second intermediate in the aqueous cleavage of the Ti-N bond of Ti(OH)3-NHTi(OH)3 (a cluster model of the oxidised surface of a nitride of Ti) by H2PO4⁻, 3 further explicit waters, etchant at 1 mol/L, a path on which the metal first binds the new group; at this point: with the bond whole and a new group other than water on the metal | B3LYP-D4/C-PCM | Ti-N distance (bond to the leaving group) 2.089 Å
the transition state of the gas-phase ligand exchange Ti(N(CH3)2)2Cl2 + Si2H6 → TiH(N(CH3)2)Cl2 + CH3N(CH3)SiH2SiH3, singlet path | ωB97X-D3(BJ) | Ti-N distance (breaking bond) 1.98 Å | Ti-N Mayer bond order (breaking bond) 0.78 | Si-H distance (breaking bond) 1.55 Å | Si-H Mayer bond order (breaking bond) 0.63 | Ti-H distance (forming bond) 1.97 Å | Ti-H Mayer bond order (forming bond) 0.29